DFT results

r2SCAN+rVV10 gives the (001) cubic Ta3Zn2N surface (P4_132) (3.5 Å thick layer) a surface energy σ of 3.1 J/m^2.